compound  system  theory  remark  adsorption energy of the reactant before it reacts (negative values mean binding) [eV]  E_rxn (separated products vs. separated reactants) [eV]  reaction energy from separated reactants to adsorbed products, before desorption [eV]  product desorption energy [eV]
Si(110) surface covered with adsorbed hydrogen  reaction SnCl4(g) + H* → SnCl3* + HCl(g) (exchange with a surface group; the two bonds swap partners) at a surface Si atom, A = 1.25 nm² per surface cell  rev-vdW-DF2//r²SCAN+rVV10  not checked against measurements  -0.33  -0.14  -0.40  0.26